DFT results

Q: What does rVV10 give for a neutral selenium vacancy defect (site 2 of 2) in ZrSSe (space group Pmn21) (24-atom cell, from the pure elements)?
A: The defect formation energy is 3.3 eV.

Q: What does DFT-PBEsol give for CaNi2P4 (space group Fddd)?
A: The density of states within about 0.4 eV of the Fermi level is 0.385 states/eV per atom, the shear modulus (Hill average) is 43.31 GPa, the Young's modulus (Hill average) is 115.8 GPa, the Poisson's ratio (Hill average) is 0.336, the longitudinal speed of sound in a polycrystal is 6.469 km/s and the transverse speed of sound in a polycrystal is 3.213 km/s.

Q: What does optB88-vdW give for a silver-on-palladium substitution in BaPd2Al3 (space group Cmcm) (1 in 8)?
A: The density of states within about 0.4 eV of the Fermi level is 0.442 states/eV per atom.

Q: What does DFT-r2SCAN give for Cr substituting for Mo (next to 6 S) in NbMo3S7Se (space group Pm) (1 in 6) (remark: doubtful: it includes the strain energy of another functional's geometry)?
A: The substitution energy is 0.9 eV.

Task: estimate the rVV10 result for neutral interstitial selenium in Pt5Se7Te3 (space group Cm) (45-atom cell).
Answer: density of states within about 0.4 eV of the Fermi level 0.354 states/eV per atom

Task: estimate the DFT-PBEsol result for a bismuth-on-hafnium substitution in a sheet of HfZr2S6 (1 in 4).
Answer: work function 6.6 eV

Q: What does DFT-PBEsol give for an indium-on-zinc substitution (6-fold site) in Zn2VO4 (space group Imma) (1 in 8)?
A: The substitution energy is 0.2 eV.

Task: estimate the DFT-PBEsol result for Ti3Mo2Zn (101) (space group P4/mmm) (9.0 Å film).
Answer: surface energy 2.5 J/m²